{"formula": "AlN", "case": "Ge–vacancy complex (Ge_Al–V_N), total magnetic moment 1 μB for q = +1 and 0 μB for q = 0", "xc": "DFT-r2SCAN", "remark": "such values missed their lab check", "emission bandwidth at 0 K for electron capture by a center of charge +1 [eV]": 0.51, "emission bandwidth at 0 K for hole capture by a center of charge 0 [eV]": 0.51}
{"formula": "4H-SiC", "sg": "P63mc", "case": "Ge on Si's site next to Mg on Si's site, on the hexagonal site of Si and the quasi-cubic site of Si, net spin 3 μB at charge +1 and 2 μB at charge 0", "xc": "DD-r²SCAN", "remark": "the pair isn't bound at some charges; such values missed their lab check", "emission bandwidth at 0 K for electron capture by a center of charge +1 [eV]": 0.36}
{"formula": "Si", "case": "Pt–Te complex (Pt_Si–Te_Si), total magnetic moment 0 μB for q = +2 and 1 μB for q = +1", "xc": "DD-r²SCAN", "remark": "such values missed their lab check", "emission bandwidth at 0 K for electron capture by a center of charge +2 [eV]": 0.11}
{"formula": "baddeleyite-type HfO2", "case": "Lu–vacancy complex (Lu_Hf–V_O), 3-fold Hf-coordinated O site, mean distance 2.08 Å, total magnetic moment 0 μB for q = -1 and 1 μB for q = -2", "xc": "DFT-r2SCAN", "remark": "the pair isn't bound at some charges; one charge would lose its carrier to a band; the host also self-traps holes; such values missed their lab check", "emission bandwidth at 0 K for hole capture by a center of charge -2 [eV]": 0.47}
{"formula": "beta-Si3N4", "sg": "P63/m", "case": "Si on N's site next to interstitial H, on the N site with 3 Si neighbours at a mean 1.74 Å, net spin 1 μB at charge +1 and 0 μB at charge 0", "xc": "DD-r²SCAN", "remark": "one charge is never the lowest (negative U); such values missed their lab check", "emission bandwidth at 0 K for electron capture by a center of charge +1 [eV]": 0.61}
{"formula": "alpha-Al2O3", "sg": "R-3c", "case": "F on O's site next to a vacancy of O, net spin 1 μB at charge +2 and 0 μB at charge +1", "xc": "DD-r²SCAN", "remark": "the pair isn't bound at some charges; such values missed their lab check", "emission bandwidth at 0 K for electron capture by a center of charge +2 [eV]": 0.77, "emission bandwidth at 0 K for hole capture by a center of charge +1 [eV]": 0.81}